{"compound": "bare Ge(100), with buckled dimers (p(2×2)) versus amorphous SiO2 with 4.1 OH per nm²", "system": "initial uptake of B2H6 with no inhibitor, precursor at 10 Pa", "method": "transition-state theory on r2SCAN+rVV10 (no better than guessing on published processes)", "remark": "this method missed its lab check on sticking probabilities; first steps on ideal surfaces, not a film's selectivity; one patch of a glass that a learned potential made; the limits are for a further step that takes 1 s or no time; the slab has a lower form; this approach missed its lab check on selectivity", "log10 relative uptake rate (bare Ge vs. SiO2, 400 °C, lower limit)": 1.6, "log10 relative uptake rate (bare Ge vs. SiO2, 500 °C, lower limit)": -0.2, "log10 relative uptake rate (bare Ge vs. SiO2, 600 °C, lower limit)": -1.6, "upper bound on log₁₀[r_uptake(bare Ge)/r_uptake(SiO2)] at T = 400 °C": 3.9, "upper bound on log₁₀[r_uptake(bare Ge)/r_uptake(SiO2)] at T = 500 °C": 3.6, "upper bound on log₁₀[r_uptake(bare Ge)/r_uptake(SiO2)] at T = 600 °C": 3.3}